{"formula": "ordered Zr0.5Ti0.5As", "sg": "R-3m", "xc": "HSE06 hybrid DFT", "computed energy gap [eV]": 0.00}
{"formula": "InZr3B4", "sg": "Pmmm", "xc": "MACE-MPA-0 (machine-learned potential)", "lowest Γ-point phonon frequency excluding acoustic modes (imaginary reported as negative) [cm⁻¹]": 84.88}
{"formula": "TiSi6C7", "sg": "R3m", "xc": "GGA-PBEsol", "zero-frequency electronic refractive index (directional average)": 2.986}
{"formula": "HgAg2GeS3Te", "sg": "Cm", "case": "+1.5% isotropic strain within the (001) plane", "xc": "r²SCAN0", "cell volume per atom [Å³ per atom]": 25.1}
{"formula": "MgS2", "sg": "Pa-3", "xc": "r2SCAN meta-GGA", "cell volume per atom [Å³ per atom]": 18.9}
{"formula": "LiSiNO", "sg": "Pmmn", "xc": "MACE-MPA-0+D3(BJ) (machine-learned potential)", "cell volume per atom [Å³ per atom]": 7.7}
{"formula": "ScYLi2SeS3", "sg": "Pm", "xc": "GW (G₀W₀@r²SCAN)", "computed minimum direct band gap [eV]": 3.206}
{"formula": "Bi4Sc6SeS", "sg": "C2/m", "xc": "BEEF-vdW", "cell volume per atom [Å³ per atom]": 25.0}